{"formula": "3C-carborundum", "case": "cadmium incorporated on the carbon sublattice, in the q = +4 charge state", "xc": "HSE06", "remark": "from a small supercell, whose images affect the defect strongly", "interatomic separation r(Cd-Si) for the 4 Si atoms closest to Cd [Å]": 2.40}